Simulation summary

GeSi5 (#156), neutral V_{Si} center (site 4 of 10), Si-rich case, periodic cell with 48 atoms by DFT-PBE => formation energy 2.80 eV
ZnGe2SiTe2 (#160), neutral Te_{Zn} center, 24-site supercell, all Δμ = 0 relative to the elemental phases by PET-OMat-S (machine-learned potential) (remark: doubtful: it includes the strain energy of another functional's geometry) => formation energy 1.26 eV
LiHf2Rh4In (R-3m), neutral Rh vacancy (next to 4 Hf, 1 In, 3 Li and 6 Rh), 32-atom cell, from the pure elements by DFT-r2SCAN (remark: doubtful: it includes the strain energy of another functional's geometry) => formation energy 2.60 eV
WMoO6 (Pm), neutral Mo-on-W antisite, 32-atom cell, from the pure elements by rev-vdW-DF2 => formation energy 0.57 eV